Al2PAs (Cm), (010) surface, 11.9 Å film by PBE0@PBE → ionization energy 6.3 eV
rock-salt SrO, (001) face, 13.0 Å thin film by GGA-PBEsol → ionization energy 3.7 eV